DFT results

| Compound | Symmetry | Functional | Remark | Result |
|---|---|---|---|---|
| V2Mn | I4/mmm | PET-OMat-S (machine-learned potential) | - | volume 12 Å³ per atom |
| Ga3AlPBi3 | Amm2 | r2SCAN | - | density of states within about 0.2 eV of the Fermi level 0.074 states/eV per atom |
| Ga2AlBP4 | R3m | AM05 | doubtful: it includes the strain energy of another functional's geometry | formation energy -0.3 eV per atom |
| MgBiSbF8 | Cm | PET-MAD-S 1.6+D3(BJ) (machine-learned potential) | without LO-TO splitting | highest zone-center phonon frequency 536 cm⁻¹ |